DFT results

MnGeN2 (No. 194); LDA; total magnetic moment per atom: 0.44 μB per atom
Al2GaScN4 (No. 156); PET-OMat-S (machine-learned potential) (remark: without LO-TO splitting); highest phonon wavenumber at q = 0 (without LO–TO splitting): 751 cm-1
LiLa2NbO6 (P21/c); HSE06; calculated band gap: 5.09 eV
ZrLiRbF6 (No. 149); LDA; E_f: -3.61 eV per atom
Ga2Li2STe3 (No. 5); PBEsol; compression modulus: 33 GPa
LaRuCoAs2 (I-4m2), on the lattice of SrRuCoAs2; BEEF-vdW; near-Fermi-level density of states (DOS, window half-width ≈ 0.2 eV): 0.569 states/eV per atom
PtNiGe2 (Pmc21); HSE06; calculated band gap: 0.00 eV
MgZnCd2Te3Se (Cm); r2SCAN; direction-averaged hole mass mh (harmonic mean): 0.298 m0; highest zone-center phonon frequency of the computed cell: 289.1 cm-1; energy relative to the composition-weighted average of MgZnCd2Te4 and MgZnCd2Se4 in their Cm forms: 12.61 meV atom⁻¹
Ca2SrBaP2O (No. 107); PBEsol; compression modulus: 57 GPa
K2NaLuF6 (I4/m); r2SCAN (remark: without LO-TO splitting); highest phonon wavenumber at q = 0 (without LO–TO splitting): 506 cm-1
K3Na3SbAs2H3 (R3); r2SCAN; direction-averaged hole mass mh (harmonic mean): 0.848 m0; highest zone-center phonon frequency of the computed cell: 2031 cm-1; energy relative to the composition-weighted average of KNaSbH and KNaAsH in their P3m1 forms: 2.768 meV atom⁻¹
CdAsP (No. 5); PBEsol; me*: 0.26 m0
SnMnF6 (No. 2); r2SCAN+rVV10 (remark: not the ground state; doubtful: it relaxed to a cell whose proportions differ from the given one's by over 8%); largest local magnetic moment (spin contribution): 4.425 Bohr magnetons
In2CuAgAu2 (No. 115); LDA; near-Fermi-level density of states (DOS, window half-width ≈ 0.2 eV): 0.377 states/eV per atom
HfMoSi2C4 (P3m1), -2% biaxial strain in the (0001) plane; SevenNet-l3i5 (machine-learned potential); lowest Γ-point phonon frequency excluding acoustic modes (imaginary reported as negative): 51.44 cm-1
K2NaBr3 (No. 139); HSE06+BSE; electron–hole binding energy of the lowest direct excitonic state: 0.872 eV; optical gap (lowest bright exciton): 4.496 eV; RI at 589 nm (incl. excitons): 1.830